Computed values

compound & space group & case & method & remark & result \\
\hline
TaCo$_{4}$Al$_{3}$ & I4/mmm & Zn dopant on an Al site (Zn$_{Al}$) (site 2 of 2), substituted fraction x = 1/12 & LDA & - & near-Fermi-level density of states (DOS, window half-width ≈ 0.4 eV) 0.657 states/eV per atom; highest spin magnetic moment among all atomic sites 0.442 Bohr magnetons \\
Ti$_{4}$Ni$_{4}$Ge$_{3}$Si & Pm & Zn dopant on a Ni site (Zn$_{Ni}$) (site 1 of 4), substituted fraction x = 1/8 & vdW-DF2 & - & near-Fermi-level density of states (DOS, window half-width ≈ 0.4 eV) 0.607 states/eV per atom \\
Ti$_{4}$V$_{3}$C$_{2}$N$_{5}$ & P$\bar{1}$ & neutral missing vanadium atom (Va$_{V}$) (next to 2 C and 4 N), 28-atom simulation cell & r2SCAN & - & near-Fermi-level density of states (DOS, window half-width ≈ 0.4 eV) 0.368 states/eV per atom \\
Co$_{2}$Al$_{5}$ & P6$_{3}$/mmc & Pt dopant on a Co site (Pt$_{Co}$) (12-fold site), substituted fraction x = 1/8 & HSE06 & - & near-Fermi-level density of states (DOS, window half-width ≈ 0.4 eV) 0.193 states/eV per atom \\
rock-salt ZrN & Fm-3m & Ta substituting for Zr, 1 in 27 & rev-vdW-DF2 & - & near-Fermi-level density of states (DOS, window half-width ≈ 0.4 eV) 0.322 states/eV per atom \\
TiF3 & Pm-3m & Zr substituting for Ti, 1 in 8 & r2SCAN & doubtful: the run may have ended in a false, metastable or unconverged electronic or spin state & near-Fermi-level density of states (DOS, window half-width ≈ 0.4 eV) 0.497 states/eV per atom; degree of spin polarisation around E$_{F}$ 99.95 % \\
LaCo$_{2}$ & Fd$\bar{3}$m & - & HSE06 & doubtful & near-Fermi-level density of states (DOS, window half-width ≈ 0.4 eV) 0.812 states/eV per atom; degree of spin polarisation around E$_{F}$ -53.73 %; highest spin magnetic moment among all atomic sites 1.543 Bohr magnetons \\
TiCo$_{6}$Si$_{5}$ & P2/m & neutral missing Si atom (v$_{Si}$) (12-fold site), 48-atom simulation cell & PBEsol & - & near-Fermi-level density of states (DOS, window half-width ≈ 0.4 eV) 0.648 states/eV per atom; degree of spin polarisation around E$_{F}$ 0.31 %; highest spin magnetic moment among all atomic sites 0.429 Bohr magnetons \\